Relaxed structures from a DFT study of PF2 adsorbed on Mo/Si-terminated tetragonal MoSi2(110)

They can include metastable forms and reference structures, such as a clean host or a free molecule. Learned potentials proposed many of the starting structures, and made any amorphous part.

A slab (F2Mo28PSi56), relaxed in rev-vdW-DF2 with the first 42 atoms held:
87
Lattice="12.0174 0 0 -6.0044 10.4182 0 0 0 22.5" pbc="T T F"
Si 10.746 0.245 6
Mo 8.155 0.744 6
Si 5.564 1.243 6
Si 3.021 1.733 6
Mo 0.43 2.232 6
Si 9.857 2.732 6
Si 7.314 3.222 6
Mo 4.723 3.721 6
Si 2.132 4.22 6
Si -0.411 4.71 6
Mo -3.002 5.209 6
Si 6.424 5.708 6
Si 3.881 6.198 6
Mo 1.29 6.697 6
Si -1.301 7.197 6
Si -3.844 7.686 6
Mo 5.583 8.186 6
Si 2.992 8.685 6
Si 0.449 9.175 6
Mo -2.142 9.674 6
Si -4.733 10.173 6
Mo 0 0 8.274
Si 9.426 0.499 8.274
Si 6.884 0.989 8.274
Mo 4.293 1.488 8.274
Si 1.702 1.988 8.274
Si -0.841 2.477 8.274
Mo 8.585 2.977 8.274
Si 5.994 3.476 8.274
Si 3.451 3.966 8.274
Mo 0.86 4.465 8.274
Si -1.731 4.964 8.274
Si 7.744 5.454 8.274
Mo 5.153 5.953 8.274
Si 2.562 6.452 8.274
Si 0.019 6.942 8.274
Mo -2.572 7.441 8.274
Si 6.854 7.941 8.274
Si 4.312 8.431 8.274
Mo 1.721 8.93 8.274
Si -0.871 9.429 8.274
Si -3.413 9.919 8.274
Si 10.755 0.242 10.535
Si 5.555 1.248 10.535
Mo 0.426 2.233 10.518
Mo 4.725 3.724 10.519
Si -0.418 4.707 10.549
Mo -3.004 5.211 10.506
Mo 1.292 6.697 10.506
Si -1.294 7.2 10.549
Mo 5.58 8.184 10.519
Mo -2.138 9.675 10.518
Mo 8.155 0.745 10.59
Si 3.01 1.737 10.56
Si 9.848 2.737 10.605
Si 7.323 3.228 10.604
Si 2.131 4.217 10.563
Si 6.427 5.708 10.558
Si 3.878 6.199 10.558
Si -3.843 7.691 10.563
Si 2.983 8.68 10.604
Si 0.458 9.17 10.605
Si -4.722 10.17 10.56
Mo 4.28 1.496 12.689
Mo 0.843 4.476 12.698
Mo 5.153 5.955 12.707
Mo -2.554 7.433 12.698
Mo -5.992 10.414 12.689
Si 9.536 0.476 12.828
Si 6.774 1.014 12.828
Si 1.677 1.988 12.846
Si -0.767 2.461 12.835
Si 5.92 3.492 12.833
Si 3.46 3.96 12.839
Si -1.751 5.017 12.784
Si 7.778 5.513 12.785
Si 2.528 6.396 12.785
Si 0.04 6.892 12.785
Si 6.846 7.95 12.839
Si 4.386 8.417 12.833
Si -0.945 9.448 12.835
Si -3.388 9.922 12.845
Mo 8.588 3.006 12.912
Mo 1.718 8.903 12.912
P 8.155 0.747 14.555
F 8.697 3.586 14.815
F 1.609 8.325 14.815

A slab (F2Mo28PSi56), relaxed in rev-vdW-DF2 with the first 42 atoms held:
87
Lattice="12.0174 0 0 -6.0044 10.4182 0 0 0 22.5" pbc="T T F"
Si 10.746 0.245 6
Mo 8.155 0.744 6
Si 5.564 1.243 6
Si 3.021 1.733 6
Mo 0.43 2.232 6
Si 9.857 2.732 6
Si 7.314 3.222 6
Mo 4.723 3.721 6
Si 2.132 4.22 6
Si -0.411 4.71 6
Mo -3.002 5.209 6
Si 6.424 5.708 6
Si 3.881 6.198 6
Mo 1.29 6.697 6
Si -1.301 7.197 6
Si -3.844 7.686 6
Mo 5.583 8.186 6
Si 2.992 8.685 6
Si 0.449 9.175 6
Mo -2.142 9.674 6
Si -4.733 10.173 6
Mo 0 0 8.274
Si 9.426 0.499 8.274
Si 6.884 0.989 8.274
Mo 4.293 1.488 8.274
Si 1.702 1.988 8.274
Si -0.841 2.477 8.274
Mo 8.585 2.977 8.274
Si 5.994 3.476 8.274
Si 3.451 3.966 8.274
Mo 0.86 4.465 8.274
Si -1.731 4.964 8.274
Si 7.744 5.454 8.274
Mo 5.153 5.953 8.274
Si 2.562 6.452 8.274
Si 0.019 6.942 8.274
Mo -2.572 7.441 8.274
Si 6.854 7.941 8.274
Si 4.312 8.431 8.274
Mo 1.721 8.93 8.274
Si -0.871 9.429 8.274
Si -3.413 9.919 8.274
Mo 8.153 0.752 10.515
Mo 0.427 2.228 10.506
Mo 4.722 3.716 10.52
Mo 9.012 5.208 10.504
Mo 5.588 8.186 10.509
Mo -2.148 9.672 10.511
Si 10.741 0.244 10.563
Si 5.564 1.242 10.572
Si 3.018 1.73 10.563
Si 9.862 2.735 10.563
Si 7.311 3.223 10.562
Si 2.131 4.218 10.579
Si -0.412 4.707 10.563
Si 6.429 5.704 10.559
Si 3.885 6.206 10.582
Mo 1.298 6.707 10.572
Si -1.298 7.198 10.564
Si -3.849 7.684 10.562
Si 2.989 8.687 10.6
Si 0.439 9.187 10.56
Si -4.733 10.173 10.561
Mo 4.289 1.474 12.723
Mo 8.587 2.988 12.711
Mo 0.835 4.43 12.722
Mo 5.174 5.948 12.714
Mo -2.576 7.436 12.706
Mo -6.001 10.414 12.712
Si 9.415 0.514 12.829
Si 6.904 1.002 12.823
Si 1.665 1.981 12.803
Si -0.83 2.451 12.807
Si 5.984 3.471 12.816
Si 3.493 3.903 12.841
Si -1.756 4.966 12.806
Si 7.772 5.456 12.81
Si -0.002 6.916 12.824
Si 6.837 7.939 12.818
Si 4.351 8.424 12.812
Mo 1.719 9.012 12.79
Si -0.909 9.422 12.831
Si -3.387 9.905 12.814
Si 2.626 6.221 13.021
P 2.077 7.637 14.686
F 3.28 7.866 15.742
F 1.036 7.114 15.799

A slab (F2Mo28PSi56), relaxed in rev-vdW-DF2 with the first 42 atoms held:
87
Lattice="12.0174 0 0 -6.0044 10.4182 0 0 0 22.5" pbc="T T F"
Si 10.746 0.245 6
Mo 8.155 0.744 6
Si 5.564 1.243 6
Si 3.021 1.733 6
Mo 0.43 2.232 6
Si 9.857 2.732 6
Si 7.314 3.222 6
Mo 4.723 3.721 6
Si 2.132 4.22 6
Si -0.411 4.71 6
Mo -3.002 5.209 6
Si 6.424 5.708 6
Si 3.881 6.198 6
Mo 1.29 6.697 6
Si -1.301 7.197 6
Si -3.844 7.686 6
Mo 5.583 8.186 6
Si 2.992 8.685 6
Si 0.449 9.175 6
Mo -2.142 9.674 6
Si -4.733 10.173 6
Mo 0 0 8.274
Si 9.426 0.499 8.274
Si 6.884 0.989 8.274
Mo 4.293 1.488 8.274
Si 1.702 1.988 8.274
Si -0.841 2.477 8.274
Mo 8.585 2.977 8.274
Si 5.994 3.476 8.274
Si 3.451 3.966 8.274
Mo 0.86 4.465 8.274
Si -1.731 4.964 8.274
Si 7.744 5.454 8.274
Mo 5.153 5.953 8.274
Si 2.562 6.452 8.274
Si 0.019 6.942 8.274
Mo -2.572 7.441 8.274
Si 6.854 7.941 8.274
Si 4.312 8.431 8.274
Mo 1.721 8.93 8.274
Si -0.871 9.429 8.274
Si -3.413 9.919 8.274
Mo 8.155 0.744 10.509
Si 5.583 1.239 10.526
Mo 0.415 2.237 10.529
Mo 4.725 3.716 10.528
Mo 9.008 5.21 10.511
Mo 1.285 6.704 10.509
Mo 5.577 8.183 10.509
Mo -2.137 9.678 10.529
Si 10.744 0.242 10.57
Si 3.007 1.736 10.64
Si 9.854 2.733 10.56
Si 7.309 3.224 10.574
Si 2.12 4.21 10.575
Si -0.414 4.715 10.568
Si 6.422 5.708 10.562
Si 3.875 6.199 10.559
Si -1.301 7.196 10.566
Si -3.85 7.689 10.563
Si 2.992 8.688 10.566
Si 0.445 9.176 10.577
Si -4.74 10.187 10.573
Mo 8.579 2.979 12.721
Mo 0.852 4.485 12.723
Mo 5.146 5.959 12.71
Mo -2.579 7.437 12.713
Mo 1.72 8.933 12.724
Mo 6.006 10.402 12.726
Si 9.387 0.5 12.817
Si 6.889 0.999 12.812
Mo 4.335 1.482 12.769
Si -0.872 2.479 12.831
Si 3.454 3.973 12.804
Si -1.757 4.974 12.803
Si 7.757 5.445 12.81
Si 2.542 6.462 12.801
Si 0.036 6.948 12.817
Si 6.831 7.933 12.808
Si 4.334 8.432 12.811
Si -0.9 9.401 12.846
Si -3.409 9.913 12.8
Si 5.973 3.509 12.852
Si 1.478 2.037 13.257
P 3.123 1.71 14.79
F 2.785 0.553 15.859
F 3.249 2.896 15.873

A slab (F2Mo28PSi56), relaxed in rev-vdW-DF2 with the first 42 atoms held:
87
Lattice="12.0174 0 0 -6.0044 10.4182 0 0 0 22.5" pbc="T T F"
Si 10.746 0.245 6
Mo 8.155 0.744 6
Si 5.564 1.243 6
Si 3.021 1.733 6
Mo 0.43 2.232 6
Si 9.857 2.732 6
Si 7.314 3.222 6
Mo 4.723 3.721 6
Si 2.132 4.22 6
Si -0.411 4.71 6
Mo -3.002 5.209 6
Si 6.424 5.708 6
Si 3.881 6.198 6
Mo 1.29 6.697 6
Si -1.301 7.197 6
Si -3.844 7.686 6
Mo 5.583 8.186 6
Si 2.992 8.685 6
Si 0.449 9.175 6
Mo -2.142 9.674 6
Si -4.733 10.173 6
Mo 0 0 8.274
Si 9.426 0.499 8.274
Si 6.884 0.989 8.274
Mo 4.293 1.488 8.274
Si 1.702 1.988 8.274
Si -0.841 2.477 8.274
Mo 8.585 2.977 8.274
Si 5.994 3.476 8.274
Si 3.451 3.966 8.274
Mo 0.86 4.465 8.274
Si -1.731 4.964 8.274
Si 7.744 5.454 8.274
Mo 5.153 5.953 8.274
Si 2.562 6.452 8.274
Si 0.019 6.942 8.274
Mo -2.572 7.441 8.274
Si 6.854 7.941 8.274
Si 4.312 8.431 8.274
Mo 1.721 8.93 8.274
Si -0.871 9.429 8.274
Si -3.413 9.919 8.274
Si 10.785 0.237 10.503
Mo 8.155 0.744 10.546
Si 5.525 1.251 10.503
Mo 0.43 2.242 10.517
Mo 4.719 3.727 10.513
Mo 9.014 5.2 10.514
Mo 1.291 6.706 10.515
Mo 5.587 8.179 10.513
Mo -2.142 9.664 10.517
Si 2.999 1.74 10.558
Si 9.858 2.733 10.604
Si 7.312 3.223 10.602
Si 2.13 4.232 10.573
Si -0.415 4.716 10.572
Si 6.428 5.703 10.568
Si 3.877 6.203 10.569
Si -1.297 7.19 10.572
Si -3.842 7.674 10.573
Si 2.994 8.683 10.602
Si 0.447 9.173 10.604
Si -4.711 10.166 10.558
Si 9.617 0.463 12.67
Si 6.693 1.029 12.67
Mo 4.25 1.495 12.689
Mo 0.862 4.509 12.721
Mo 5.153 5.953 12.714
Mo -2.574 7.397 12.721
Mo -5.962 10.411 12.689
Si 1.664 2.007 12.839
Mo 8.567 2.888 12.809
Si 3.457 3.97 12.823
Si -1.772 4.918 12.824
Si 7.764 5.398 12.825
Si 2.542 6.508 12.825
Si 0.06 6.988 12.824
Si 6.849 7.937 12.823
Mo 1.738 9.016 12.809
Si -3.376 9.899 12.839
Si -0.77 2.481 12.882
Si 5.921 3.49 12.865
Si 4.384 8.416 12.865
Si -0.942 9.425 12.882
P 8.153 0.735 14.435
F 9.291 0.508 15.602
F 7.014 0.96 15.602

A slab (F2Mo28PSi56), relaxed in rev-vdW-DF2 with the first 42 atoms held:
87
Lattice="12.0174 0 0 -6.0044 10.4182 0 0 0 22.5" pbc="T T F"
Si 10.746 0.245 6
Mo 8.155 0.744 6
Si 5.564 1.243 6
Si 3.021 1.733 6
Mo 0.43 2.232 6
Si 9.857 2.732 6
Si 7.314 3.222 6
Mo 4.723 3.721 6
Si 2.132 4.22 6
Si -0.411 4.71 6
Mo -3.002 5.209 6
Si 6.424 5.708 6
Si 3.881 6.198 6
Mo 1.29 6.697 6
Si -1.301 7.197 6
Si -3.844 7.686 6
Mo 5.583 8.186 6
Si 2.992 8.685 6
Si 0.449 9.175 6
Mo -2.142 9.674 6
Si -4.733 10.173 6
Mo 0 0 8.274
Si 9.426 0.499 8.274
Si 6.884 0.989 8.274
Mo 4.293 1.488 8.274
Si 1.702 1.988 8.274
Si -0.841 2.477 8.274
Mo 8.585 2.977 8.274
Si 5.994 3.476 8.274
Si 3.451 3.966 8.274
Mo 0.86 4.465 8.274
Si -1.731 4.964 8.274
Si 7.744 5.454 8.274
Mo 5.153 5.953 8.274
Si 2.562 6.452 8.274
Si 0.019 6.942 8.274
Mo -2.572 7.441 8.274
Si 6.854 7.941 8.274
Si 4.312 8.431 8.274
Mo 1.721 8.93 8.274
Si -0.871 9.429 8.274
Si -3.413 9.919 8.274
Mo 8.162 0.767 10.548
Mo 0.433 2.233 10.52
Mo 4.721 3.72 10.522
Mo 9.011 5.195 10.533
Mo 1.291 6.701 10.513
Mo 5.584 8.185 10.508
Mo -2.143 9.671 10.512
Si 10.752 0.245 10.564
Si 5.557 1.243 10.564
Si 3.015 1.73 10.57
Si 9.87 2.731 10.56
Si 7.301 3.223 10.556
Si 2.136 4.222 10.57
Si -0.408 4.713 10.568
Si 6.421 5.71 10.566
Si 3.879 6.2 10.567
Si -1.301 7.197 10.569
Si -3.843 7.686 10.567
Si 2.993 8.686 10.566
Si 0.448 9.175 10.568
Si -4.73 10.17 10.565
Mo 4.286 1.475 12.713
Mo 0.863 4.478 12.713
Mo 5.152 5.958 12.716
Mo -2.579 7.419 12.721
Mo 1.725 8.947 12.72
Mo -6.003 10.413 12.713
Si 9.441 0.435 12.826
Si 6.845 0.94 12.814
Si 1.67 2.004 12.848
Si -0.792 2.473 12.842
Mo 8.585 2.968 12.818
Si 5.945 3.476 12.847
Si 3.481 3.949 12.843
Si -1.721 4.994 12.819
Si 7.742 5.484 12.816
Si 2.528 6.464 12.823
Si 0.061 6.944 12.832
Si 6.825 7.952 12.819
Si 4.347 8.411 12.819
Si -0.919 9.417 12.833
Si -3.385 9.907 12.823
P 8.556 2.486 14.985
F 9.712 1.928 15.947
F 7.371 1.985 15.942
